First-principles data

| Crystal | System | Functional | Remark | Change in forward barrier height due to zero-point energy, for hydrogen [eV] | Change in forward barrier height due to zero-point energy, deuterated [eV] | Zero-point contribution to the barrier of the back reaction with hydrogen [eV] | ZPE correction to the reverse activation energy (D) [eV] | Reaction ZPE change, products minus reactants, with ¹H [eV] | ΔZPE of reaction for D [eV] |
|---|---|---|---|---|---|---|---|---|---|
| SiO2 on Si0.5Ge0.5(001) strained to Si | Si dangling bond (backed by two Si and one Ge, a centre of the Pb family) near the interface, 0.9 Å into the Si0.5Ge0.5 from interface 1, total charge +1, reaction: Si-H + H in a bond of the channel → bare Si + H2 | DFT (r2SCAN) | one path at one site in one model; only H's modes are counted, with one too many at the saddle; the same calculation in HSE06 missed its lab check | -0.064 | -0.045 | -0.023 | -0.017 | -0.040 | -0.029 |